## amorphous GeSe, reaction Ge-Ge + CH3OH → Ge-OCH3 + H-Ge of one molecule with one Ge-Ge bond, mean over 3 typical bonds
PBE0-D3(BJ) on r2SCAN+rVV10 geometries results
remark: barely checked against measurements; a learned potential made the glass; probably about 0.2 eV too low, to judge by coupled cluster on molecules; many such bonds gave no path; at some sites the attacked bond doesn't fully break; at some sites it includes a lasting rearrangement of the glass
transition-state energy relative to the gas-phase molecule and pristine glass: 2.18 eV

## hydrogenated amorphous silicon carbide (SiC:H) with 42% H (modelled as Si40C44H60), reaction Si-H + HBr → Si-Br + H2 of one molecule with one Si-H bond, at one 1.48 Å bond picked as typical, with the attacked Si bonded to 1 H, 1 C and 2 Si, and the leaving H to 1 Si
r2SCAN+rVV10 results
remark: barely checked against measurements; the glass is a bond-switching model; probably about 0.2 eV too low, to judge by coupled cluster on molecules; the highest of 2 saddles; includes a lasting rearrangement of the glass; a higher saddle may lie on the way
transition-state energy relative to the gas-phase molecule and pristine glass: 1.74 eV